bare Si(100), with buckled dimers (p(2×2)), one impact of a neutral 25 eV Ar atom, incident at 30° from the normal, on a line that passes 0.69 Å from Si at the top and 1.27 Å from Si 1.4 Å below the top, slab at 0 K
functional: DFT (r2SCAN)
remark: not checked against measurements; not converged with the k-mesh; one trajectory, not a mean
permanent energy change of the relaxed substrate and any sputtered or scattered species at rest, referenced to the unbombarded substrate and free projectile: 3.10 eV